Simulation summary

PBEsol gives Sr<sub>4</sub>NiO<sub>6</sub> (space group R-3c, #167) a formation energy of -2.33 eV per atom.
r²SCAN+rVV10 predicts that TiZr<sub>8</sub> (space group P6/mmm, #191) has a formation energy of 0.01 eV per atom.
HSE06+D3(BJ) predicts that a sheet of Pt2STe3 (space group C2/m) (1 layer) (remark: doubtful: it includes the strain energy of another functional's geometry) has a formation energy of -0.21 eV per atom.
rev-vdW-DF2 gives NbMoWSSe<sub>5</sub> (space group Cm, #8) a formation energy of -0.76 eV per atom.